Simulation summary

r2SCANh gives MnB<sub>2</sub>TiO<sub>6</sub> (space group R-3) a calculated largest gap near E<sub>F</sub> of 2.866 eV, a calculated energy gap between occupied and unoccupied states of 2.866 eV and a maximum atom-resolved spin moment of 4.494 Bohr magnetons.

r2SCAN gives a neutral Sb vacancy in La2AsSb (space group P63/mmc) (32-atom cell) an electronic density of states near the Fermi level (within about 0.4 eV) of 0.375 states/eV per atom.

PBEsol gives SrCa3Pt (space group Pm-3m) an electronic density of states near the Fermi level (within about 0.4 eV) of 0.661 states/eV per atom, a VRH shear modulus G of 17.01 GPa, a VRH-averaged elastic modulus E of 43.01 GPa, a second-order elastic constant C<sub>11</sub> of 62.52 GPa, a second-order elastic constant C<sub>12</sub> of 14.32 GPa and a second-order elastic constant C<sub>44</sub> of 13.43 GPa.

HSE06 gives the (110) face of K<sub>2</sub>NiO<sub>2</sub> (space group I4/mmm) (8.3 Å slab) a calculated energy gap of 3.82 eV.

PBEsol gives the (100) face of HfTi<sub>2</sub>Ga<sub>2</sub> (space group P4/mbm) (3.6 Å slab) a γ<sub>surf</sub> of 2.23 J/m².

r2SCAN predicts that the (110) face of InBN<sub>2</sub> (space group I-42d) (6.3 Å slab) has a calculated min. direct gap of 1.232 eV.

r2SCAN gives the (001) face of Ir<sub>5</sub>Rh<sub>4</sub> (space group I4/mmm) (3.8 Å slab) an electronic density of states near the Fermi level (within about 0.2 eV) of 1.717 states/eV per atom.

rev-vdW-DF2 gives Hf substituting for Nb in Nb2Ge (space group I4/mcm) (1 in 16) an electronic density of states near the Fermi level (within about 0.4 eV) of 0.715 states/eV per atom.